DFT results

Ba$_2$V$_5$O$_9$ in P4/mmm by r2SCAN+rVV10 → DOS within ~0.4 eV of E$_F$ 0.354 states/eV per atom
Ti$_4$C$_2$AsSe in P$\bar{6}$m2, neutral interstitial Ti (Ti$_{i}$), 32 atoms per supercell by DFT (PBEsol) → DOS within ~0.4 eV of E$_F$ 0.388 states/eV per atom
ZrIrAs in Imm2, neutral As interstitial, 24-atom cell by vdW-DF-cx → DOS within ~0.4 eV of E$_F$ 0.409 states/eV per atom
PtAg$_3$ in Pm$\bar{3}$m, substitutional Mg on the Ag site (Mg$_{Ag}$), on 1 of 24 sublattice sites by HSE06 hybrid DFT → DOS within ~0.4 eV of E$_F$ 0.207 states/eV per atom